DFT results

crystal & space group & system & theory & remark & result \\
\hline
3R-InSe & - & Ni_i & r²SCAN+rVV10 with HSE06 band edges & a lower state may be missing; such peaks were too low in GaN & vertical emission energy for radiative electron capture by the +1 state 0.68 eV \\
Zr at the Mo(110)/TiN(111) coincidence interface with Ti-terminated TiN & - & area per solute 0.98 nm², supercell with 14:13 surface cells, rotation angle 0.8°, in-plane strains in TiN of 0.2% and -2.7% & RPBE & the same calculation in r2SCAN missed its lab check; an idealized interface, with no sites tried inside the TiN & free-surface minus interface segregation energy per solute atom (Rice-Wang, negative = embrittling), with the solute on the Mo fracture surface -1.06 eV \\
Si_Ni in a-Ni55W45 & - & averaged over the different sites & r2SCAN meta-GGA & not checked against measurements; a learned potential made the glass & substitution energy relative to bulk Si and bulk Ni -1.17 eV \\
SiH2Cl2 adsorbed on hydroxylated tetragonal SrTiO3(001), SrO-ended, with 3.3 OH that bridge two Sr and 3.3 lattice OH per nm² & - & coverage 0.83 per nm², reacted: split into SiH2Cl (on O and Sr) and Cl (on Sr), 1 Si-Cl bond opened & rev-vdW-DF2//r²SCAN+rVV10 & not checked against measurements; the real surface's reconstruction is left out; the surface is metastable, as it has a lower form; other products may be lower & reactive chemisorption energy, gas-phase reference (negative = exothermic) -2.29 eV \\
amorphous InGaO_x (In/Ga = 1/2) & - & In atom (bonded to 5 O; 2.50 Å from the defect) at interstitial H (charge -1; as a hydroxyl; nearest metals Ga at 2.3 Å, In at 2.5 Å, In at 2.5 Å, In at 2.8 Å and Ga at 3.1 Å) & r2SCAN meta-GGA & not checked against measurements; a learned potential made the glass; metals trap two of the electrons, and in HSE06 such forms are almost never as stable as charge +1; includes a lasting rearrangement of the glass; without the cell's charged background, about 0.2 eV higher per unit of positive charge; with the core hole its sign may differ & initial-state ΔBE(In 1s) vs. the In mean in the defect-free film -0.31 eV; initial-state In 1s core-level binding energy shift relative to the same atom in the defect-free structure -0.19 eV \\
α-cristobalite SiO2(101) with a single-silanol density of 4.9 nm⁻² & - & band of the O-H stretch of weakly hydrogen-bonded OH bonded to Si (the highest in wavenumber of 3 such; one mode per cell) at the reacting site after the step O-H* + HfCp2Cl2 → O-Hf(C5H5)2Cl* + HCl, 1.6 nm² supercell & r²SCAN+rVV10 & the product may have lower forms & mean bond length ⟨r⟩ of the stretching bonds 0.962 Å; Cartesian force constant of the bonded pair projected onto the bond axis 49.3 eV/Å²; HB length (H...C) 2.52 Å \\
a-InGaZnO (In:Ga:Zn = 2:1:2) & - & O atom (neighbours Ga at 1.91 Å (which has 3 O), Ga at 1.98 Å (5 O), Zn at 2.03 Å (4 O), In at 2.29 Å (6 O); 2.97 Å from the defect) at an O vacancy (charge 0; the missing O was bonded to 1 In, 1 Ga and 1 Zn; nearest metals Ga at 1.6 Å, In at 1.6 Å, Zn at 2.0 Å, In at 3.3 Å and Zn at 3.4 Å), smeared by 1 eV, energy axis anchored to the peak position measured for ZnO & r²SCAN with half a core hole & not checked against measurements; a learned potential made the glass & maximum cross-section σ_max of the 1st of 2 O K-edge absorption peaks 0.89 Mb; oxygen K-edge photoabsorption cross section at peak 2 of 2 1.06 Mb \\
Fe in place of Ti paired with a vacancy of O at the 180° domain wall on (110) in tetragonal PbTiO3 & - & with a and b clamped to SrTiO3, charge +1, defect at (0.5, 0.5, 0.5) and (0.5, 0.5, 0) of the non-polar parent's cell, one defect per 91 Å² of wall & PBEsol on r²SCAN+rVV10 geometries & not checked against measurements & domain-wall motion barrier without the defect, for the same wall area 0.330 eV \\
Ta5N6 & P63/mcm & interstitial Os & r2SCAN meta-GGA & - & net Bader charge of osmium 0.97 e; Os site moment, m(Os) 0 μB; relaxation volume ΔV_rel 7.4 Å^3; minimum Os-N distance 2.11 Å; minimum Os-Ta distance 2.74 Å \\
β-Si3N4 & - & nearest-neighbor Hf_Si–V_N pair, charge 0, spin 1/2, on the N site with 3 Si at a mean 1.73 Å, about Cs symmetry, nucleus: Hf with 4 N at 2.01 to 2.74 Å, part of the defect and with the most spin & HSE06 hybrid DFT & - & site spin magnetisation (Voronoi-cell integration) 0.269 electrons; Ns↑ − Ns↓ in the atom's PAW sphere 0.001 electrons; local p-channel spin population (PAW-sphere projection) 0.008 electrons; d-orbital spin population in the atom's PAW sphere 0.195 electrons \\
anatase TiO2 & I41/amd & N on O's site, net spin 1 μB at charge +6 and 0 μB at charge +5, in a metastable form at charge +6 & r2SCAN meta-GGA & it has rearranged away from the named sites; one charge is never the lowest (negative U); an unsure charge correction; one charge would lose its carrier to a band; the host itself traps this carrier about as well; this method missed its lab check & (6+/5+) CTL above the VBM -0.20 eV; (6+/5+) CTL below the CBM 2.72 eV \\
argutite (GeO2) & - & Ag_i, Δμi = 0 for all elements, relative to the elemental phases & rev-vdW-DF2 with HSE06 band edges & a lower state may be missing; not checked against measurements & formation energy with the Fermi level at midgap 6.46 eV; ground-state defect charge for EF − EV = Eg/2 1 e \\